Computed values

Compound, Space group, Case, experiment, Method, Formation energy [eV per atom]
Ho(OH)2Br, "P2_1/m, no. 11", -, -, HSE06+D3, -2.19
KInSe2, "I-42d, no. 122", -, -, r2SCAN+rVV10, -1.06
BaAg2Ge2, I4/mmm, -, -, PBEsol, -0.38
Y3ReC3, Cmcm, -, -, r2SCAN+rVV10, -0.54
SrY15Si16, Cmm2, -, -, r²SCAN, -0.86
Pd3Se4, "R-3m, no. 166", -, -, r2SCAN+rVV10, -0.28
Y8TiSi7O28, "Cm, no. 8", spin polarisation off, -, r2SCAN0, -3.59
CdIn2SiN4, "I-42m, no. 121", -, -, r²SCAN, -0.39
La6Ge3N2, "I4/mmm, no. 139", -, -, r²SCAN, -1.15
Sr3Al3N5, P-1, -, -, r²SCAN, -1.29
InAl3N4, Cm, -, -, r²SCAN, -1.16
CaLaMgTaO6, "Pc, no. 7", -, -, HSE06, -3.22
ScNbO2, P21/m, -, -, r²SCAN, -2.76
SrNH, "Pnma, no. 62", -, -, r²SCAN, -0.82
Hf2ZrGaN, "Cmcm, no. 63", -, -, r²SCAN, -1.16
Ca3Pd7B2, "R-3m, no. 166", -, -, r²SCAN, -0.66
CaNb2O4, Pbcm, -, -, HSE06, -2.77
BaCo2In9, P6/mmm, -, -, r2SCAN+rVV10, -0.21
Cd3PCl3, "P-3m1, no. 164", -, -, r2SCAN+rVV10, -0.97
ScCdSn, "Cmmm, no. 65", -, -, r2SCAN+rVV10, -0.48
FeNi7, "P4/mmm, no. 123", -, -, r²SCAN, -0.06
K4V2O7, "C2/m, no. 12", -, -, r²SCAN, -2.47
Tl2Sn2S5, "C2/c, no. 15", -, -, r2SCAN+rVV10, -0.51
Ba(VO)2(AsO4)2, Cc, -, -, r2SCAN+U, -2.20
KAgIn, P21/m, -, -, r²SCAN, -0.13
pyrophanite (MnTiO3), -, -, formation enthalpy -1355.6 kJ/mol (298 K), HSE06, -2.75
CsCl-type TiNi, -, -, "formation enthalpy -15.9 kcal/mol (CsCl type, 298 K)", r²SCAN, -0.33
MnTi2O6, P42/mnm, -, -, r2SCAN+U, -2.80
Ba7NiTa16O48, "Cm, no. 8", -, -, B3LYP, -3.22
Ba3AlO5, "Pnma, no. 62", -, -, r²SCAN, -2.86
Sn3Se, "Pmm2, no. 25", -, -, r2SCAN+rVV10, -0.16
MgHg2Te3, "P3m1, no. 156", -, -, r2SCAN+rVV10, -0.44